DFT results

[r2SCAN meta-GGA] GaNbHfC (space group P-3m1), (0001)-oriented surface: CO adsorption energy (r2SCAN) = -3.211 eV
[RPBE against the same mixture relaxed again] Ag6Pt (space group R-3m), compare: mixture: ΔE_RPBE vs. competing-phase mixture = 44 meV per atom